Calculated properties

indium phosphide (space group No. 216), shear plane (111), shear direction [11-2], constant isotropic confining pressure 4 GPa, all other stresses relaxed, stress and strain zeroed after pressurization by r2SCAN => In-P bond length (most elongated bond of this type) under a shear strain of 17.5% 2.534 angstrom, In-P bond length (most elongated bond of this type) under a shear strain of 21% 2.539 angstrom, In-P bond length (most elongated bond of this type) under a shear strain of 24.5% 2.544 angstrom, In-P bond length (most elongated bond of this type) under a shear strain of 28% 2.550 angstrom, In-P bond length (most elongated bond of this type) under a shear strain of 31.5% 2.557 angstrom, In-P bond length (most elongated bond of this type) under a shear strain of 35% 2.563 angstrom